Simulation summary

Within DFT-r2SCAN, ZrSSe in C2, monoclinic (on the lattice of SnSSe) is found to have an average nearest-neighbour interatomic distance of 2.615 Å and a ⟨d⟩ from the Zr site to its 6 NNs of 2.639 Å. Ga2AlN3 in Cmc21 (-2.4% biaxial strain in the (001) plane, other dimensions held) was studied in DFT-PBEsol, where its average nearest-neighbour interatomic distance equals 1.878 Å, its min. Al–1NN distance equals 1.854 Å and its longest Al bond length in the first coordination shell equals 1.876 Å. Within DFT-PBEsol, BaSrHf2O6 in P4/mmm, tetragonal (+1.6% biaxial strain in the (110) plane, other dimensions held) is found to have an average nearest-neighbour interatomic distance of 2.247 Å, a min. O–1NN distance of 2.065 Å and a longest O bond length in the first coordination shell of 2.126 Å. HfMoN2 in P-6m2, hexagonal (+1.6% uniaxial strain along [1-100], other dimensions held) was studied in DFT-PBEsol, where its average nearest-neighbour interatomic distance equals 2.096 Å, its min. Hf–1NN distance equals 2.097 Å and its longest Hf bond length in the first coordination shell equals 2.192 Å.